compound; space group; system; functional; remark; surface energy referenced to the bulk and molecular H₂ [J/m^2]
ordered Ge₀.₇₅Si₀.₂₅ (11-20); P3m1, No. 156; 9.9 Å thick hydrogen-passivated film; PBEsol; -; 0.318
ordered Sn₀.₂₅Si₀.₇₅ (11-20); P3m1, No. 156; 10.0 Å thick hydrogen-passivated film; LAK; doubtful: it includes the strain energy of another functional's geometry; -0.049
diamond-cubic Ge (110); -; 6.1 Å thick hydrogen-passivated film; PET-MAD-S 1.6 (machine-learned potential); -; 0.441
ordered Sn₀.₅Ge₀.₂₅Si₀.₂₅ (001); C2/m, No. 12; 22.5 Å thick hydrogen-passivated film; PBE+D3; doubtful: it includes the strain energy of another functional's geometry; 0.828
Sn3Ge2Si; P3m1; (11-20) surface, 8.6 Å film, hydrogen-capped; PBE; -; 0.243
ordered Si₀.₅Ge₀.₅ (10-10); R-3m, No. 166; 6.9 Å thick hydrogen-passivated film; r2SCAN; doubtful: it includes the strain energy of another functional's geometry; 0.346
ordered Ge₀.₂₅Si₀.₇₅ (010); P2₁/m, No. 11; 7.8 Å thick hydrogen-passivated film; PBE; -; 0.188
hexagonal diamond Si (0001); P6₃/mmc, No. 194; 15.9 Å thick hydrogen-passivated film; PBEsol; doubtful: it includes the strain energy of another functional's geometry; 0.123
4H-SiC (10-10); -; 8.0 Å thick hydrogen-passivated film; PBE+D3; doubtful: it includes the strain energy of another functional's geometry; 0.049
GeSi₅ (100); Imm2, No. 44; 7.8 Å thick hydrogen-passivated film; PBE; doubtful: it includes the strain energy of another functional's geometry; 0.173
ordered Sn₀.₅Ge₀.₅ (11-20); R-3m, No. 166; 4.3 Å thick hydrogen-passivated film; PBEsol; -; 0.312
diamond (C); -; (111) face, 6.2 Å thick hydrogen-passivated film; optB88-vdW; doubtful: it includes the strain energy of another functional's geometry; -0.647
SnGeSi (100); Imm2, No. 44; 4.1 Å thick hydrogen-passivated film; MACE-MPA-0 (machine-learned potential); -; 0.153
ordered Sn₀.₂₅Si₀.₂₅Ge₀.₅ (11-20); R3m, No. 160; 6.2 Å thick hydrogen-passivated film; optB88-vdW; doubtful: it includes the strain energy of another functional's geometry; 0.339
ordered Si₀.₅Ge₀.₂₅Sn₀.₂₅ (11-20); P3m1, No. 156; 6.2 Å thick hydrogen-passivated film; r2SCAN; -; 0.197
hexagonal diamond Sn (0001); P6₃/mmc, No. 194; 15.1 Å thick hydrogen-passivated film; r2SCAN; -; 0.400
SnGeSi4; P3m1; (11-20) surface, 8.1 Å film, hydrogen-capped; r2SCAN; -; 0.121